We ran r²SCAN+rVV10 on the ligand transfer O* + PF5 → O-PF4* + F*, which hands F to a top Si atom (originally bonded to 4 O) on a-SiO₂ with free OH at 1.4 per nm² (1.45 nm² supercell) (remark: not checked against measurements; one patch of a glass that a learned potential made; other bonds change too; the site is in a strained three-membered ring; the surface is metastable, as it has a lower form) and found that its reverse barrier is 1.95 eV. We ran HSE06-D3(BJ)//r²SCAN+rVV10 on the etch step (*Si)(*SiF)2SiF + F2(g) → (*Si)(*SiF)SiF2 + *SiF2 (F2 breaking the Si-Si chain bond) on Si(110) surface with each topmost Si atom bonded to one F atom (cell area 1.25 nm²) (remark: r2SCAN+rVV10 missed its lab check on barriers; a lower path may exist; for an etchant aimed at that atom, though a free one may go elsewhere; the molecule's second half may instead land elsewhere or escape) and found that its reverse barrier is 6.96 eV.